LaMnAl6 (P4/mmm), no spin
functional: MS-B86bl
remark: doubtful: it includes the strain energy of another functional's geometry
energy difference ΔE with respect to the ferromagnetically initialised state: 740.8 meV per Mn atom

Mn2HfTeO8 (#65), AFM stacking of FM (001) layers
functional: optB86b-vdW+U
remark: doubtful: it includes the strain energy of another functional's geometry
energy difference ΔE with respect to the ferromagnetically initialised state: -550.9 meV per Mn atom

ZnCdMnNbO6 (#1), AFM stacking of FM (010) layers
functional: DFT-HSE06
remark: doubtful: it includes the strain energy of another functional's geometry
energy difference ΔE with respect to the ferromagnetically initialised state: -5.41 meV per Mn atom

Mn4HgO5 (I4/m), no spin
functional: AM05
remark: doubtful: it includes the strain energy of another functional's geometry
energy difference ΔE with respect to the ferromagnetically initialised state: 1413 meV per Mn atom

MnNbO3 (R-3c), no spin
functional: BEEF-vdW
remark: doubtful: it includes the strain energy of another functional's geometry
energy difference ΔE with respect to the ferromagnetically initialised state: 2685 meV per Mn atom

Mn2AlSi (manganese aluminum silicide) (#139), AFM stacking of FM (001) layers
functional: r2SCAN-L
remark: doubtful: it includes the strain energy of another functional's geometry
energy difference ΔE with respect to the ferromagnetically initialised state: 20.73 meV per Mn atom

Mn2Pd4InSn intermetallic (#166), AFM stacking of FM (10-10) layers
functional: DFT-r2SCAN
remark: doubtful: it includes the strain energy of another functional's geometry
energy difference ΔE with respect to the ferromagnetically initialised state: 52.66 meV per Mn atom

Ta2MnS2Se4 (#156), without spin polarization
functional: MS-B86bl
remark: doubtful: it includes the strain energy of another functional's geometry
energy difference ΔE with respect to the ferromagnetically initialised state: 822.8 meV per Mn atom

MnPd2Al4 (R-3m), no spin
functional: DFT-HSE06
remark: doubtful: it includes the strain energy of another functional's geometry
energy difference ΔE with respect to the ferromagnetically initialised state: 1540 meV per Mn atom

TaMn2S6 (tantalum manganese sulfide) (#12), without spin polarization
functional: vdW-DF-cx
remark: doubtful: it includes the strain energy of another functional's geometry
energy difference ΔE with respect to the ferromagnetically initialised state: 335.9 meV per Mn atom

K2AgMnBr6 (potassium silver manganese bromide) (#12), without spin polarization
functional: DFT (LDA)
remark: doubtful: it includes the strain energy of another functional's geometry
energy difference ΔE with respect to the ferromagnetically initialised state: 1435 meV per Mn atom

Mn3Al2B2 (manganese aluminum boride) (#65), AFM stacking of FM (001) layers
functional: DFT (LDA)
remark: doubtful: it includes the strain energy of another functional's geometry
energy difference ΔE with respect to the ferromagnetically initialised state: 8.96 meV per Mn atom

MnAu5 (Pmmn), spins alternating (010) planes
functional: r2SCAN-L
remark: doubtful: it includes the strain energy of another functional's geometry
energy difference ΔE with respect to the ferromagnetically initialised state: 7.80 meV per Mn atom

MnPd8 intermetallic (#139), without spin polarization
functional: r2SCAN-L
remark: doubtful: it includes the strain energy of another functional's geometry
energy difference ΔE with respect to the ferromagnetically initialised state: 2106 meV per Mn atom

LaMnNP (#129), AFM stacking of FM (110) layers
functional: TM
remark: doubtful: it includes the strain energy of another functional's geometry
energy difference ΔE with respect to the ferromagnetically initialised state: 116.5 meV per Mn atom

PbMn2F6 (lead manganese fluoride) (#162), without spin polarization
functional: optB88-vdW+U+SOC
remark: doubtful: it includes the strain energy of another functional's geometry
energy difference ΔE with respect to the ferromagnetically initialised state: 4232 meV per Mn atom